r2SCAN+rVV10 gives Pnma SnS(100) on F-43m SiGe(110) a W_sep of 0.711 J/m^2, a shortest interfacial contact distance of 2.16 Å and an interface dipole potential of -0.879 eV.